binary-encounter-Bethe (BEB) theory on Hartree-Fock orbitals with an ωB97M-V threshold predicts that gaseous V(NEtMe)4 (name: tetrakis(ethylmethylamido)vanadium) (remark: not checked against measurements; Hartree-Fock's electronic state may differ from DFT's) has a Maxwellian electron-impact ionization rate coefficient at Te = 2 eV of 1.5e-15 m³/s, a Maxwellian electron-impact ionization rate coefficient at Te = 3 eV of 9.6e-15 m³/s, a Maxwellian electron-impact ionization rate coefficient at Te = 5 eV of 5.7e-14 m³/s and a Maxwellian electron-impact ionization rate coefficient at Te = 10 eV of 2.9e-13 m³/s.
DFT-PBEsol predicts that Ca-doped BaZrO₃ perovskite (1 Ca replacing Ba per 8 f.u.) (stress-free, space group Pm, pseudocubic axes a ≤ b ≤ c, single domain at 0 K and fixed strain) (remark: the same calculation in r2SCAN+rVV10 missed its lab check; the cell is polar, so this may be a frozen ferroelectric's response) has an average total (electronic + ionic) dielectric constant of 50.0, a static dielectric constant along a of 52.6, a static dielectric constant along b of 52.5 and a static dielectric tensor component εcc of 45.1.
r2SCAN on r2SCAN+rVV10 geometries gives a Mo atom (in C5MoO5; bonded to 5 C, and to 3 Al of the surface) of the adsorbed product of the step Mo(CO)6 → Mo(CO)5* + CO* on clean Al(111) surface (coverage 0.91 per nm²) (remark: the product may have lower forms) a ground-state Bader charge of Mo of 1.08 e, an atoms-in-molecules (AIM) charge on Mo with the core vacancy present and its charge counted of 0.72 e and a gain in QTAIM electron population of the adsorbate due to the core hole (exaggerates the charge transfer) of 0.89.
transition-state theory on optB88-vdW//r2SCAN+rVV10 predicts that the reaction HfCpCl3 → HfCl3* + C5H5* (HfCpCl3 = trichloro(cyclopentadienyl)hafnium) at a full inhibitor layer of aniline (bound by aniline → C6H6N* + ½ H2; 5.4 per nm²) on clean Cu(111) surface (1.48 nm² cell, gas at 10 Pa) (remark: not checked against measurements; a surface atom is drawn up, over an unknown barrier; from a constrained structure, not a true saddle; with estimated vibrations) has a log10 k_fwd (k_fwd in s⁻¹, adsorbed reactant) at 250 °C of -17.7.
HSE06 on r2SCAN geometries gives a Zn atom (bonded to 4 O; 3.58 Å from the defect) at an O vacancy holding two H (charge +2; as one H on metal and a hydroxyl; the missing O was bonded to 2 Ga and 1 Zn; nearest metals Ga at 1.8 Å, Ga at 1.9 Å, Zn at 2.5 Å, Zn at 3.9 Å and Ga at 3.9 Å) in InGaZnO₄ in the amorphous state (remark: such values missed their lab check; a learned potential made the glass) a ⁶⁷Zn quadrupole coupling constant (C_Q) of -28.1 MHz.
r2SCAN-D4//ωB97X-D3(BJ) predicts that gaseous AsHF2 (name: difluoroarsine) (remark: not checked against measurements) has an adiabatic ionization potential of 10.75 eV, an EA (adiabatic) of 0.90 eV and a VDE (anion) of 2.96 eV.
B3LYP-D4/C-PCM gives the intermediate state in Si-O bond cleavage by HF₂⁻(aq) in SiO₂ represented by the cluster Si(OH)₃-OSiH₃ (1 further explicit water, etchant at 1 mol/L, associative path; at this point: adduct) a Si–O_LG distance (LG: leaving group) of 1.665 Å, a new Si–F bond length of 1.748 Å and a ∠(new ligand–central atom–leaving group) of 91 °.
HSE06 (partly with r2SCAN force constants) + T-matrix and Boltzmann transport gives the point defect Co_{Mg} in periclase (magnesium monoxide) (neutral, 3 unpaired electrons, 1e20 defects/cm³, 300 K, relaxation-time approximation) (remark: the same calculation in r2SCAN missed its lab check; leaves out scattering by the defect's spin or reorientation) a frequency below which phonons contribute 50% of κL of 6.3 THz and a phonon mean free path at 50% cumulative thermal conductivity of 29 nm.
transition-state theory on rev-vdW-DF2//r2SCAN+rVV10 predicts that the etch step (*O)Si(OH)3 + H2O(g) + H2O(g) → *OH + H2O(g) + Si(OH)4(g) (H2O breaking the last Si-O back bond, with a second H2O as the proton's relay; once the site has reacted with 1 H2O) on α-quartz SiO₂(0001) with a geminal silanol density of 9.7 nm⁻² (1.44 nm² cell) (remark: r2SCAN+rVV10 missed its lab check on barriers; a higher saddle may lie on the way; the products lie above the transition state) has a log10 of the rate constant in s⁻¹ for reaction from the adsorbed state at 25 °C of -23.3, a log10 of the rate constant in s⁻¹ for reaction from the adsorbed state at 250 °C of -8.5 and a log10 of the rate constant in s⁻¹ for reaction from the adsorbed state at 600 °C of -0.7.
optB88-vdW//rev-vdW-DF2 gives the reaction Al(CH3)(Cp)* → Al(Cp)* + CH3* on Al-terminated γ-TiAl(110) (remark: this method puts whole depositions too far uphill) a ΔE of reaction with adsorbates at infinite separation of 0.02 eV.
r2SCAN-D4/SMD//B3LYP-D4 with no outer waters gives the formation of [Ga(C₆H₅O₃)(H₂O)₄]²⁺ and 2 H₂O from [Ga(H₂O)₆]³⁺ and C₆H₅O₃⁻ in aqueous solution (ligand, in any protonation state: maltolate) (remark: the same calculation in ωB97M-V/SMD missed its lab check; the method's mean absolute error on like measurements is 8.8 log units) a base-10 logarithm of the binding constant K at 25 °C of 26.0.
DFT-r2SCAN predicts that NiAl (Pm-3m) (in shear on (110) along [001], other stresses relaxed) (remark: past the first instability in r2SCAN) has a stored elastic energy under 21% shear deformation of 178.8 meV/atom, a stored elastic energy under 24.5% shear deformation of 226.8 meV/atom, a stored elastic energy under 28% shear deformation of 274.6 meV/atom and a stored elastic energy under 31.5% shear deformation of 321.9 meV/atom.